| Compound | Method | Remark | Result |
|---|---|---|---|
| amorphous Si0.5La0.25Zr0.25Ox | r²SCAN+rVV10 | a learned potential made the glass; this method failed its lab check; its conductivities tend to be low | Allen-Feldman thermal conductivity (600 K) 0.821 W/(m K) |
| amorphous Hf59La41 oxynitride with 29% N | r²SCAN+rVV10 | a learned potential made the glass; this method failed its lab check; its conductivities tend to be low | Allen-Feldman thermal conductivity (100 K) 0.404 W/(m K); Allen-Feldman thermal conductivity (150 K) 0.530 W/(m K); Allen-Feldman thermal conductivity (200 K) 0.620 W/(m K); Allen-Feldman thermal conductivity (250 K) 0.683 W/(m K); Allen-Feldman thermal conductivity (400 K) 0.779 W/(m K); Allen-Feldman thermal conductivity (500 K) 0.808 W/(m K) |
| amorphous tin germanium oxide (Ge/(Sn+Ge) = 0.2) | r²SCAN+rVV10 | a learned potential made the glass; this method failed its lab check; its conductivities tend to be low | Allen-Feldman thermal conductivity (100 K) 0.424 W/(m K); Allen-Feldman thermal conductivity (150 K) 0.566 W/(m K); Allen-Feldman thermal conductivity (200 K) 0.665 W/(m K); Allen-Feldman thermal conductivity (250 K) 0.734 W/(m K); Allen-Feldman thermal conductivity (400 K) 0.843 W/(m K); Allen-Feldman thermal conductivity (500 K) 0.876 W/(m K) |
| amorphous Ge–Se–S (9 at.% Ge, 75 at.% Se and 16 at.% S) | r²SCAN+rVV10 | a learned potential made the glass; this method failed its lab check; its conductivities tend to be low | Allen-Feldman thermal conductivity (100 K) 0.120 W/(m K); Allen-Feldman thermal conductivity (150 K) 0.125 W/(m K); Allen-Feldman thermal conductivity (200 K) 0.127 W/(m K); Allen-Feldman thermal conductivity (250 K) 0.128 W/(m K); Allen-Feldman thermal conductivity (400 K) 0.130 W/(m K); Allen-Feldman thermal conductivity (500 K) 0.130 W/(m K) |
| amorphous Zn0.56Sn0.34W0.1Ox | r²SCAN+rVV10 | a learned potential made the glass; this method failed its lab check; its conductivities tend to be low | Allen-Feldman thermal conductivity (600 K) 0.858 W/(m K) |
| amorphous Si5Te50S45 | r²SCAN+rVV10 | a learned potential made the glass; this method failed its lab check; its conductivities tend to be low | Allen-Feldman thermal conductivity (600 K) 0.144 W/(m K) |
| amorphous Sn0.5Si0.3W0.2Ox | r²SCAN+rVV10 | a learned potential made the glass; this method failed its lab check; its conductivities tend to be low | Allen-Feldman thermal conductivity (600 K) 0.593 W/(m K) |
| amorphous Hf-Al-O-N (cation ratio Hf:Al = 90:10, N/(N+O) = 0.14) | r²SCAN+rVV10 | a learned potential made the glass; this method failed its lab check; its conductivities tend to be low | Allen-Feldman thermal conductivity (600 K) 0.959 W/(m K) |